DFT results

* CsKGe2H6 (space group Pm): r2SCAN meta-GGA bulk modulus 11 GPa
* Ca6Sc2O (space group Fm-3m): r2SCAN meta-GGA bulk modulus 30 GPa
* Zn2P2O7 (space group P21/c): GGA-PBEsol bulk modulus 118 GPa
* Tl4AsP3S8Se8 (space group C2): PET-OMat-S (machine-learned potential) bulk modulus 10 GPa